With DFT (PBEsol), we obtain for PtSi$_{4}$ in Ccce a D$_{calc}$ of 6.729 g/cc, an average nearest-neighbour interatomic distance of 2.446 angstrom, a lattice constant a of 5.565 angstrom, a b-axis length of 9.790 angstrom, a unit cell dimension c of 5.570 angstrom and a mean bond length between the Si site and its 2 nearest neighbours of 2.454 angstrom. With DFT (r2SCAN), we obtain for Ni$_{2}$P in P4$_{2}$/mnm a D$_{calc}$ of 6.045 g/cc, an average nearest-neighbour interatomic distance of 2.141 angstrom, a lattice constant a of 4.769 angstrom, a unit cell dimension c of 3.584 angstrom and a mean bond length between the P site and its 6 nearest neighbours of 2.163 angstrom. Experimentally, Ni2P (P-62m) has a density of 7.2 g/cm³ (pycnometry). With DFT (r2SCAN), we obtain for Cr$_{7}$Si in Pm$\bar{3}$ a D$_{calc}$ of 7.203 g/cc, an average nearest-neighbour interatomic distance of 2.303 angstrom, a lattice constant a of 4.488 angstrom and a mean bond length between the Si site and its 12 nearest neighbours of 2.507 angstrom. With DFT (r2SCAN), we obtain for Mn$_{2}$Pd$_{4}$InP in R$\bar{3}$m a D$_{calc}$ of 9.232 g/cc, an average nearest-neighbour interatomic distance of 2.590 angstrom, a lattice constant a of 4.435 angstrom, a unit cell dimension c of 21.59 angstrom and a mean bond length between the P site and its 8 nearest neighbours of 2.621 angstrom. Calculations on SrCl$_{2}$ in P6$_{3}$/mmc with hybrid DFT (HSE06) yield a D$_{calc}$ of 3.431 g/cc, an average nearest-neighbour interatomic distance of 3.059 angstrom, a lattice constant a of 5.013 angstrom, a unit cell dimension c of 7.050 angstrom and an avg. 1NN shell distance (Cl site) of 3.318 angstrom. Measurements on SrCl2 (fluorite, Fm-3m) find a density of 3.052 g/cm³ (300 K, X-ray). With DFT (PBEsol), we obtain for Co$_{3}$Si$_{2}$ in R$\bar{3}$m a D$_{calc}$ of 6.713 g/cc, an average nearest-neighbour interatomic distance of 2.302 angstrom, a lattice constant a of 4.822 angstrom, a unit cell dimension c of 17.17 angstrom and an avg. 1NN shell distance (Si site) of 2.357 angstrom. Calculations on L12 TiAl$_{3}$ (under biaxial strain of +1.5% in the (001) plane) with DFT (r2SCAN) yield a D$_{calc}$ of 3.391 g/cc, an average nearest-neighbour interatomic distance of 2.804 angstrom, a shortest Al–X distance (X in the first shell) of 2.804 angstrom, a longest Al–X distance (X = first-shell neighbor) of 2.838 angstrom and an ε$_{⊥}$ (normal to the (001) plane) of -0.922 %. Measurements on unstrained TiAl3 (I4/mmm) find a density of 3.36 g/cm³. Calculations on LiOsAs2O6 in R3 with DFT (PBEsol) yield a D$_{calc}$ of 5.626 g/cc, an average nearest-neighbour interatomic distance of 1.877 angstrom, a lattice constant a of 5.513 angstrom, a unit cell dimension c of 14.90 angstrom and a mean bond length between the As site and its 6 nearest neighbours of 2.334 angstrom. Calculations on Sc$_{2}$Al$_{2}$B$_{3}$N$_{7}$ in Imm2 with DFT (r2SCAN) yield a D$_{calc}$ of 3.499 g/cc, an average nearest-neighbour interatomic distance of 1.780 angstrom, a lattice constant a of 2.907 angstrom, a b-axis length of 2.918 angstrom, a unit cell dimension c of 30.71 angstrom and a mean bond length between the Sc site and its 4 nearest neighbours of 2.036 angstrom. With DFT (PBEsol), we obtain for tetragonal NaTaO3 in P4/mbm a D$_{calc}$ of 7.012 g/cc, an average nearest-neighbour interatomic distance of 2.086 angstrom, a lattice constant a of 5.491 angstrom, a unit cell dimension c of 3.958 angstrom and a shortest interatomic distance involving Ta of 1.979 angstrom. Experimentally, it has a = 5.508, c = 3.882 Å (tetragonal perovskite, powder, sol-gel, 50 nm crystallites, X-ray diffraction). Experimentally, NaTaO3 (Pnma) has a density of 7.127 g/cm³ (single crystal). Calculations on SbAlO$_{3}$ in R3m with DFT (r2SCAN) yield a D$_{calc}$ of 5.760 g/cc, an average nearest-neighbour interatomic distance of 1.891 angstrom, a lattice constant a of 5.387 angstrom, a unit cell dimension c of 6.772 angstrom and a mean bond length between the Sb site and its 6 nearest neighbours of 2.438 angstrom. Calculations on Pb$_{3}$O$_{4}$ in P2$_{1}$/c with rVV10 yield a D$_{calc}$ of 8.544 g/cc, an average nearest-neighbour interatomic distance of 2.228 angstrom, a lattice constant a of 8.353 angstrom, a b-axis length of 5.325 angstrom, a unit cell dimension c of 6.041 angstrom and an angle between the a and c axes of the conventional cell of 97.37 deg. When Pb3O4 (minium, P42/mbc) is measured, the density is 9100 kg/m³. Calculations on NbMn$_{2}$O$_{6}$ in C2/m with rVV10 yield a D$_{calc}$ of 4.776 g/cc, an average nearest-neighbour interatomic distance of 1.950 angstrom, a lattice constant a of 10.44 angstrom, a b-axis length of 3.019 angstrom, a unit cell dimension c of 6.716 angstrom and an angle between the a and c axes of the conventional cell of 100.9 deg. With DFT (PBEsol), we obtain for Mn$_{3}$Si$_{4}$ in I4/mmm (↑↓↑↓ spin stacking of (110) planes) a D$_{calc}$ of 6.057 g/cc and an average nearest-neighbour interatomic distance of 2.362 angstrom. With DFT (r2SCAN), we obtain for Al$_{2}$Ge$_{2}$O$_{7}$ in P4$_{3}$2$_{1}$2 a D$_{calc}$ of 4.422 g/cc, an average nearest-neighbour interatomic distance of 1.786 angstrom, a lattice constant a of 6.778 angstrom, a unit cell dimension c of 10.17 angstrom and a mean bond length between the Al site and its 7 nearest neighbours of 2.154 angstrom. Calculations on DySnO in P4/nmm with DFT (PBEsol) (remark: not the ground state) yield a D$_{calc}$ of 8.293 g/cc, an average nearest-neighbour interatomic distance of 2.498 angstrom, a lattice constant a of 3.934 angstrom, a unit cell dimension c of 7.692 angstrom and a mean bond length between the Dy site and its 4 nearest neighbours of 2.225 angstrom.